Calculations on a Ga atom (bonded to 4 O; to 5 O without the defect; 2.47 Å from the defect) at interstitial H (charge +1; as a hydroxyl; nearest metals Zn at 2.4 Å, Ga at 2.5 Å, In at 2.7 Å, Zn at 2.8 Å and Ga at 3.1 Å) in amorphous In-Ga-Zn-O (In:Ga:Zn = 2:1:1) with HSE06 on r²SCAN geometries (remark: such values missed their lab check; a learned potential made the glass; the sign means little, as η is near 1) yield a C_Q(⁷¹Ga) of 18.7 MHz.

With RPBE//rev-vdW-DF2, we obtain for the reaction AlH(CH3CH(CH3)O)* → AlH* + CH3CH(CH3)O* on Al-terminated Al3Ti(110) (remark: this method puts whole depositions too far uphill) an energy change of the surface reaction, each species adsorbed on its own of 0.43 eV.

Calculations on N_O-V_In in Ga1 In1 O4 Zn1 (P2/m, No. 10) (Ga and Zn ordered in rows, charge 0, spin 1, on the In site with 6 O at a mean 2.19 Å and the O site with 1 Ga and 3 In at a mean 2.15 Å, about C1 symmetry) with PBEsol on HSE06 geometries yield a total spin population on the Ga atoms of 0.01 electrons, a total spin population on the In atoms of 0.10 electrons, a total spin population on the N atoms of 0.79 electrons, a total spin population on the O atoms of 1.03 electrons and a total spin population on the Zn atoms of 0.07 electrons.

With GGA-PBEsol, we obtain for substitutional Pd on the Mo site at the 1/2⟨111⟩ edge dislocation in Mo (Im-3m, No. 229) (Burgers vector 1/2⟨111⟩, line along ⟨112⟩, glide plane (110), one defect per 7.7 Å of line) a shortest interatomic distance to Pd at the core of 2.51 Å, a Löwdin atomic charge of Pd at the dislocation core of 0.30 e, a distance from the dislocation core center to the most stable site of 0.7 Å and an excess Voronoi volume of the lowest-energy site, evaluated in the undecorated dislocation core of -3.3 %.

Calculations on tricarbonyl(trimethylenemethane)ruthenium adsorbed on a full inhibitor layer of butanoic acid (bound by nPrCOOH + NH2* → C4H7O2* + NH3; 4.3 per nm²), less one molecule per cell, on amorphous Si3N4 with 4.3 NH2 and 4.3 NH per 100 Å² of surface (1.16 nm² cell) with ωB97M-V//r²SCAN+rVV10 (remark: not checked against measurements; one patch of a glass that a learned potential made; the slab has a lower form) yield an adsorption energy for molecular (undissociated) adsorption, negative if favourable of -0.66 eV.

Calculations on S-substitutional Te in freestanding ML GaS with rev-vdW-DF2 yield a thermodynamically stable charge state with the Fermi level at mid-gap of 0.00 e.

Calculations on the reaction Rh(acac)(CO)2* → Rh(acac)(CO)* + CO* on Rh(111) precovered with 10.2 H per nm² (1.57 nm² cell, acac: acetylacetonate) with RPBE//rev-vdW-DF2 yield an activation barrier relative to the adsorbed reactant of 0.29 eV, an apparent activation energy relative to the gas-phase reactant of -0.11 eV and a TS energy shift, covered minus clean surface, gas-referenced of 0.32 eV.

Calculations on an O atom (in C6H15O3Si; bonded to C and Si) of reacted Si(OEt)4 (split into C6H15O3Si (on W) and C2H5O (on W)) on uncovered (110) face of tungsten (coverage 0.88 per nm²) with r²SCAN on r²SCAN+rVV10 geometries (remark: other products may be lower) yield a Bader atomic charge q(O) in the electronic ground state of -1.38 e, a Bader charge of O with the core hole (hole charge included) of -0.81 e and an adsorbate Bader electron gain in the core-hole state (overstates charge transfer) of 0.66.

With r²SCAN, we obtain for a Zn atom (bonded to 4 O; 3.96 Å from the defect) at interstitial H (charge -1; as H on metal; nearest metals Ga at 1.6 Å, Zn at 1.8 Å, Ga at 3.0 Å, Ga at 3.3 Å and Zn at 3.4 Å) in amorphous In-Ga-Zn-O (In:Ga:Zn = 1:3:2) (remark: not checked against measurements; a learned potential made the glass; usually not the lowest form at this charge; without the cell's charged background, about 0.2 eV higher per unit of positive charge; with the core hole its sign may differ) an initial-state Zn 1s core-level binding energy shift relative to the Zn average in the defect-free film of 0.55 eV and an initial-state chemical shift of the Zn 1s XPS binding energy from the same atom's defect-free value of -0.17 eV.

Calculations on the reaction SiH3OCH(CH2N(CH3)2)(CH3)* → SiH2OCH(CH2N(CH3)2)(CH3)* + H* on Ni/Si-terminated NiSi(111) with RPBE//rev-vdW-DF2 (remark: not checked against measurements) yield an energy change of the surface reaction, each species adsorbed on its own of -0.89 eV.

With transition-state theory on rev-vdW-DF2//r²SCAN+rVV10, we obtain for the reaction SiHCl2* → SiCl2* + H* (decomposition of an adsorbed fragment; the group's H moves to a surface Ge atom that is two bonds from its site, and its Si atom bonds to a surface Ge atom that is three or more bonds from its site) at the two atoms of one dimer (Ge-SiHCl2 and Ge-H) on otherwise clean Si(001)-(2×1) with a Ge top layer (2.36 nm² cell) (remark: r2SCAN+rVV10 missed its lab check on barriers; a bare dimer is flat rather than buckled in some state; a lower path may exist; a spin crossing wasn't calculated; its electronic state is in doubt) a lg(k/s⁻¹) at 400 °C of 1.2, a lg(k/s⁻¹) at 600 °C of 3.8, a lg(k/s⁻¹) at 800 °C of 5.5 and a lg(k/s⁻¹) at 1000 °C of 6.6.

With PBEsol at r²SCAN's lattice, we obtain for B_Si-Te_Si in Si (charge 0, Cs but nearly C3v symmetry) an average B–Si bond length (3 bonds of the defect B, 64-site supercell, single k-point) of 2.066 Å.

With GGA-PBEsol, we obtain for monoclinic (P21/c) HfO2 with Be on 3.12% of the cation sites and compensating vacancies on 1.56% of the O sites (clamped to the polar phase's (001) plane at +2% biaxial strain, in its own lowest orientation, one quasi-random Hf31BeO63 cell) (remark: not checked against measurements) an ε_r^S (static, mean) of 17.9, a strain-clamped static permittivity along the film normal, with both the long axis and the twofold axis in the plane of the film of 20.1, an average ion-clamped dielectric constant ε_∞ of 4.86, a lowest principal static dielectric constant at constant strain of 15.1, an intermediate principal component of the static permittivity tensor (clamped) of 18.5 and a largest eigenvalue of the static dielectric tensor at fixed strain of 20.1.

With ωB97M-V without VV10//ωB97X-D3(BJ), we obtain for gaseous Mo(C4H6)(CO)3 (name: (butadiene)tricarbonylmolybdenum) a dipole moment μ of 3.79 D.

Calculations on single hydrogen atom at an oxygen vacancy site in a-Ga2O3 (charge +1, with H bonded to Ga at 1.68 Å, Ga at 1.71 Å, and 2.48 Å from the nearest O) with r²SCAN (remark: a learned potential made the glass; this method's wavenumbers just missed their lab check) yield a wavenumber of the stiffest harmonic H mode of 1690 cm⁻¹ and a QTAIM charge of H of -0.49 e.

Calculations on Si–O cleavage by HF at Si(OH)2-O in the Si(OH)2O(SiH2O) ring (strained-SiO2 cluster model, aqueous) (3 further explicit waters, etchant at 1 mol/L, associative path) with ωB97M-V/SMD//B3LYP-D4 (remark: this method missed its lab check) yield a free energy of the pre-reaction complex with respect to the isolated reactants at 25 °C of 18.1 kJ/mol, a relative Gibbs energy of TS1 (Si-F formation, 25 °C, separated reactants taken as zero) of 29.8 kJ/mol, a ΔG(separated reactants → intermediate adduct) at 25 °C of -17.0 kJ/mol and a Gibbs energy ΔG of the post-reactive complex relative to the reactants at infinite separation (25 °C) of -102.0 kJ/mol.

Calculations on initially bare m-HfO2(-111) at an oxygen replacement density of 0.8 nm⁻², with 2 Cl taking the place of each O (1.31 nm² cell) with r²SCAN+rVV10 yield an avg. Bader partial charge prior to modification, surface Hf binding 1 added Cl of 2.69 e, a mean Bader charge of surface Hf bonded to 1 added Cl, after modification of 2.69 e, a mean d(Hf–O) of intact back bonds, pre-modification, surface Hf receiving 1 added Cl of 2.153 Å and an avg. Hf-O back bond length, modified surface, intact bonds, surface Hf with 1 added Cl of 2.140 Å.

With r²SCAN+rVV10, we obtain for ZrO2 in the monoclinic P21/c structure, Ca content 3.12% of cation sites, oxygen-vacancy content 1.56% compensating and 1.56% uncompensated, per oxygen site (stress-free, one quasi-random Zr31CaO62 cell) a lattice parameter β of the monoclinic cell of 99.1 degrees and a volume per cation of 35.15 Å3.

Calculations on a two-atom system of uncharged Al and Ni in free space (lowest electronic state found, positive if the Ni end is positive) with scalar-relativistic r²SCAN yield a dipole moment μ at an interatomic distance of 1.8 Å of 0.24 D and a dipole moment μ at an interatomic distance of 2 Å of 0.51 D.

Calculations on gaseous PN⁺ (doublet, cation of: phosphorus mononitride) with ωB97X-D3(BJ) yield a net atomic charge of phosphorus in the Hirshfeld scheme of 0.91 e, a net atomic charge of nitrogen in the Hirshfeld scheme of 0.09 e, a Hirshfeld atomic spin population of phosphorus of 0.07 and a Hirshfeld atomic spin population of nitrogen of 0.93.

With r²SCAN+rVV10, we obtain for an α-In2Se3-type In2S3 monolayer (at -1% biaxial strain, uniform polarization reversal at fixed lattice, starting with the fourfold metal below and sixfold above, s is the path length over all atoms) (remark: not checked against measurements) an energy relative to the start at s = 0.38 Å of 5.7 meV per 5-atom cell, an energy relative to the start at s = 0.68 Å of 13.4 meV per 5-atom cell, an energy relative to the start at s = 0.99 Å of 17.8 meV per 5-atom cell, an energy relative to the start at s = 1.4 Å of 9.1 meV per 5-atom cell, an energy relative to the start at s = 1.95 Å of -33.0 meV per 5-atom cell and an energy relative to the start at s = 2.39 Å of -54.7 meV per 5-atom cell.

With HSE, we obtain for the point defect Cu_In in bixbyite In2O3 (Ia-3, No. 206) (in its lowest form at each charge) (remark: the supercell may bias an open shell's anisotropy; not checked against measurements) a lowest diagonal component of the elastic dipole tensor in its principal axes, for charge state -1 and a Fermi level at the valence band edge (positive if it swells the crystal) of -6.4 eV, an intermediate principal double-force moment of the defect (elastic dipole, positive = expansive), charge -1, Fermi level at the top of the valence band of -2.4 eV and a P_1 in the -1 charge state for E_F = E_v (elastic dipole principal values ordered P_1 ≥ P_2 ≥ P_3, positive for dilatation of the crystal) of -0.1 eV.

Calculations on a Ga atom (neighbours O at 1.86, 1.87 and 1.92 Å; H at 1.53 Å; nearest metal Ga at 2.94 Å; 1.53 Å from the defect) at interstitial H (charge -1; as H on metal; nearest metals Ga at 1.5 Å, Ga at 2.5 Å, In at 2.5 Å, Ga at 3.0 Å and Ga at 3.2 Å) in a-InGaO (In:Ga = 1:5) with HSE06 on r²SCAN geometries (remark: such values missed their lab check; a learned potential made the glass; usually not the lowest form at this charge; includes a lasting rearrangement of the glass) yield a C_Q(⁷¹Ga) of -34.7 MHz and an EFG asymmetry parameter η of 0.69.

Calculations on the reaction N2H4(g) → N2H3* + H* (dissociative adsorption; N2H3 goes to the Al atom and H to the N atom) at two bonded surface atoms (bare Al and bare N) on bare AlN(10-10) (1.23 nm² cell) with r²SCAN+rVV10 yield a R(N-Al) in the transition-state geometry, new bond of 2.00 Å, a R(H-N) in the transition-state geometry, new bond of 1.48 Å, a transition-state interatomic distance of the N–H bond broken in the reaction of 1.24 Å and a minimum possible magnitude of the imaginary frequency at the saddle point of 1255 cm⁻¹.